Hf-Rh-Al compound Hf₂RhAl₃ [R3̄m, no. 166], (011̄2) surface, terminated by a half-occupied layer of Al over Hf by r²SCAN -> mean of the two principal surface stresses (tension positive) 2.2 N/m
lanthanum zinc platinum oxide (La₂ZnPtO₆) [P2₁/c, no. 14], Al_Zn, at the defect's most favorable μ limit by r²SCAN with HSE06 band edges -> formation energy with the Fermi level at midgap 0.88 eV
manganese boride (Mn₃B₄) [Immm, no. 71], (112) surface, terminated by B over MnB by r²SCAN -> site-projected magnetic moment of the outermost Mn atoms 2.82 Bohr magnetons
tantalum palladium sulfide (Ta₂PdS₆) [C2/m, no. 12] by r²SCAN+rVV10 -> computed bandgap in the monolayer limit 0.00 eV
oP10-iron tetraboride, (100) surface, terminated by Fe over B by r²SCAN -> E_vac − E_F 4.1 eV
calcium nickel oxide (Ca₄NiO₆) [R3̄c, no. 167], (011̄2) surface, terminated by a half-occupied layer of Ca over O by r²SCAN+U -> surface energy 1.6 J m-2
ordered CuGa₀.₅Al₀.₅Te₂ [I4̄2m, no. 121], (101) surface, terminated by a half-occupied layer of Ga over Te by r²SCAN+rVV10 -> computed E_g(surface) 0.00 eV
B1 magnesia, B_Mg-Ga_Mg pair by HSE (remark: B_Mg–Ga_Mg(-2) has rearranged away from the named sites) -> total magnetic moment in charge state -2 0 Bohr magnetons
Zr4AlC3 [P63/mmc], (10-11) surface, ending in Al over Zr, Zr, C, ZrC, Al, C, Zr, Zr, Zr (out of ZrC), Zr, C, C, C and ZrC by r²SCAN -> E_vac − E_F 3.4 eV
Zn₃Te₂Se [Cc, no. 9], Vac_Te, crystallographic site 4a located at 0.39, 0.25, 0.64 by r²SCAN+rVV10 with HSE06 band edges (remark: further charges may be stable) -> zero-phonon line (ZPL) for hole capture at q = +1 1.37 eV, lattice relaxation energy for hole capture by the +1 charge state 1.11 eV, average phonon energy for hole capture in charge state +1 12 meV, HR factor S, lower limit (h⁺ capture, charge state +1) 95.7, classical hole capture barrier (q = +1) 0.01 eV
K2SrCu(NO2)6 [Fmmm], (100) surface, ending in half a plane of K2O4 over N, from the bulk band edges by r²SCAN -> conduction band minimum below the vacuum level 4.1 eV
Zr-Ni-Al compound Zr₅Ni₄Al [P4/m, no. 83], (100) surface, terminated by a half-occupied layer of Zr over Ni by r²SCAN -> Zr surface-atom displacement along the outward normal, referenced to the slab center -0.30 Å
magnesium orthosilicate (Mg₂SiO₄) [Cmc2₁, no. 36], Vac_O, crystallographic site 4a located at 0, 0.29, 0.64 by r²SCAN with HSE06 band edges (remark: further charges may be stable) -> zero-phonon line (ZPL) for hole capture at q = +1 3.79 eV, lattice relaxation energy for hole capture by the +1 charge state 1.75 eV, average phonon energy for hole capture in charge state +1 69 meV, HR factor S, lower limit (h⁺ capture, charge state +1) 25.3, classical hole capture barrier (q = +1) 0.59 eV, peak emission energy E_em for hole capture at charge +1 (if radiative) 2.04 eV
sodium gold antimonide (Na₂AuSb) [Cmcm, no. 63], Ca_Na by HSE (remark: further charges may be stable) -> transition level ε(0/+) measured from the VBM 0.67 eV, transition level ε(0/+) measured down from the CBM 0.00 eV
W-Ru compound WRu₇ [P6̄m2, no. 187], dilute limit of Si doping by r²SCAN (remark: it replaces Ru; with a chemical potential of -0.01 eV for the replaced atom) -> solution enthalpy referenced to the pure solute element -0.54 eV
magnesium titanium oxide (Mg₂Ti₃O₈) [C2/m, no. 12], (110) surface, terminated by O over O and MgTi, from the bulk band edges by r²SCAN -> E_vac − E_VBM 7.2 eV